Computed values

compound  space group  method  result
TlCaTiBr6  C2/c  r²SCAN+U+rVV10  site-resolved magnetic moment (Ti) 0.89 Bohr magnetons
Li2MgPuSe4  P2/m  r²SCAN shifted to the HSE06 gap  RI (long-wavelength limit) 2.73; electronic dielectric constant 7.48; refractive index at a wavelength of 589 nm 2.82; optical birefringence (λ → ∞) 0.352; optical anisotropy Δn (589 nm) 0.329; threshold energy for direct absorption of 1 per micrometer 1.42 eV
AcGaO3  Pm-3m  r2SCAN  electric field gradient Vzz at Ga 0.00 ×10²¹ V/m²; electric field gradient Vzz at Ac 0.00 ×10²¹ V/m²; electric field gradient Vzz at O 5.74 ×10²¹ V/m²; EFG asymmetry parameter η at the O site 0.00; absolute value of eQV_zz/h at the oxygen nucleus 3.55 MHz; frequency of the uppermost O NQR line 1.07 MHz
lanthanum palladium nitride La2PdN  No. 63  r2SCAN  imaginary part of the interband dielectric function at 0.5 eV 34; imaginary part of the interband dielectric function at 0.75 eV 20; imaginary part of the interband dielectric function at 1 eV 15; imaginary part of the interband dielectric function at 1.25 eV 14; imaginary part of the interband dielectric function at 1.5 eV 13; imaginary part of the interband dielectric function at 2 eV 12